amorphous 36.2Al2O3·47.8MgO·8.7La2O3·7.2SiO2; HSE (remark: a learned potential made the glass); theoretical Eg including tail states 4.91 eV
amorphous Mg54Si37Ta9 oxynitride with 40% N; HSE (remark: a learned potential made the glass); theoretical Eg including tail states 3.96 eV